compound  space group  system  method  H-C bond distance at the defect site [Å]  total spin moment m_spin [μ_B]
4H-silicon carbide  No. 186  pair made of interstitial hydrogen and germanium on the silicon site (H_i–Ge_Si), 4H polytype, charge state +1, point group Cs  r2SCAN  1.113  0